Calculated properties

LDA+SOC run on AlMn4Nb [F-43m] finished: net moment = 0.62 μB per atom
HSE run on BiFe2O8Sb [Immm], +1.6% strain applied along the [100] axis finished: net moment = 0.00 μB per atom
HSE run on BaBi2Mn2 [I4/mmm], at 0.5 gigapascals finished: net moment = 0.00 μB per atom
LDA run on Au4HfMn [P4/mmm], at 4 gigapascals finished: net moment = 0.66 μB per atom
r2SCAN+rVV10 run on CoIr5 [P4/mmm] finished: net moment = 0.34 μB per atom
r²SCAN run on 1T-vanadium disulfide [P-3m1], strained +1.12% in shear between [11-20] and [0001] finished: net moment = 0.33 μB per atom
optB86b-vdW run on NaFeTiS4 [Cm], at 2.5 GPa finished: net moment = 0.12 μB per atom
optB86b-vdW run on Au7Co [Fm-3m] (remark: not the ground state) finished: net moment = 0.22 μB per atom
r2SCAN+SOC run on cubic BaCrO3 (remark: not the ground state) finished: net moment = 0.40 μB per atom
N12 run on Ca2FeO3 [P-3m1] finished: net moment = 0.67 μB per atom
r2SCAN-L run on Co4PtSc [F-43m] finished: net moment = 1.08 μB per atom
SCAN run on Ba2CoO6Sb [Fm-3m] (remark: not the ground state) finished: net moment = 0.40 μB per atom
GGA-PBEsol run on ordered Mo0.5W2.5Co [P-4m2] finished: net moment = 0.29 μB per atom
MS-B86bl run on CoNi3Al2 [P2/m] finished: net moment = 0.40 μB per atom
mBEEF run on CCrFe2Sn [P4/mmm], -1.5% strain applied along the [001] axis finished: net moment = 1.24 μB per atom
r²SCAN run on BaFeLaO4 [I4mm] finished: net moment = 0.68 μB per atom
r2SCAN+rVV10 run on MoRe3Se2Te6 [P3m1] finished: net moment = 0.19 μB per atom
GGA-PBEsol run on Mn2PtSn [F-43m] (remark: not the ground state) finished: net moment = 1.01 μB per atom
vdW-DF-cx run on CoF6Pt [R-3], at 3 gigapascals finished: net moment = 0.38 μB per atom
LDA+U run on CoOTe [P4/nmm] finished: net moment = 0.97 μB per atom
r²SCAN run on CoCu2 [C2/m], constrained to the IrCu2 lattice finished: net moment = 0.64 μB per atom
GGA-PBEsol run on BaSrCrTaO6 [F-43m], at 8 GPa (remark: not the ground state) finished: net moment = 0.30 μB per atom
PBEsol+SOC run on Al3Mn4Si [P4/mmm] finished: net moment = 0.76 μB per atom
PBEsol+SOC run on BaIrSiO6 [P312] finished: net moment = 0.04 μB per atom